Within DFT-r2SCAN, Mn at the Σ9 (221)[1-10] symmetric tilt grain boundary in bcc Mo (substituting for Mo, 1.12 solute atoms per nm²) (remark: the functionals differ on the solute's moment) is found to have a magnetic moment at the Mn solute site of 2.35 μB.